First-principles data

## Pt2S2SeTe in P3m1, trigonal, Cl_Te defect (site 2 of 2), substitution level 1/6
rVV10 results
density of electronic states g(E) within roughly 0.4 eV on either side of the Fermi level: 0.310 states/eV per atom

## Fr2RbGaF6 in Fm-3m, Al substituting for Ga, 1 in 4
r2SCAN results
substitutional energy: -3.65 eV

## Pd2Si in P31m, trigonal, Sn_Pd defect (4-fold site), substitution level 1/18
r2SCAN results
cell length a: 6.637 Å
c-axis length: 3.416 Å
average of the 4 shortest interatomic distances from the doping site: 2.711 Å
change in average atomic volume: 2.649 %

## PtNi2CuAl4 in P4mm, tetragonal, Zn_Al defect (next to 6 Al and 8 Ni), substitution level 1/16
PBEsol results
density of electronic states g(E) within roughly 0.4 eV on either side of the Fermi level: 0.360 states/eV per atom

## SrCu2B2O6 in I4/mcm, tetragonal
HSEsol results
remark: not the ground state
theoretical occupied-unoccupied gap: 3.191 eV
maximum local spin moment: 0.701 μB

## Ca5PdAg4 in P4/mmm, tetragonal, (101) face, 14.1 Å thin film
optB88-vdW results
density of electronic states g(E) within roughly 0.2 eV on either side of the Fermi level: 0.582 states/eV per atom

## Ti2PdSi2 in C2/m, monoclinic, Sn_Si defect (next to 3 Pd, 1 Si and 5 Ti), substitution level 1/12
WC results
remark: doubtful: it includes the strain energy of another functional's geometry
substitutional energy: 2.12 eV

## Nb3TiC2Sn2 in P3m1, trigonal, V_C× defect (next to 6 Nb), supercell of 32 atoms
r²SCAN+SOC results
density of electronic states g(E) within roughly 0.4 eV on either side of the Fermi level: 0.532 states/eV per atom

## CaMgAu2 in R-3m, (11-20) surface, 9.3 Å film
HSE06 results
vacuum work function: 3.66 eV

## Y2Pd4Sn in R-3m, rhombohedral, (10-11) face, 11.6 Å thin film
PET-OMat-S (machine-learned potential) results
specific surface energy: 1.12 J m-2

## Pt2In3 in P-3m1, trigonal, Cd_In defect (11-fold site), substitution level 1/18
HSE06 results
density of electronic states g(E) within roughly 0.4 eV on either side of the Fermi level: 0.205 states/eV per atom

## RbCaBrI2 in P2_1/m, monoclinic, (010) face, 6.9 Å thin film
GAM results
E_vac − E_VBM: 5.76 eV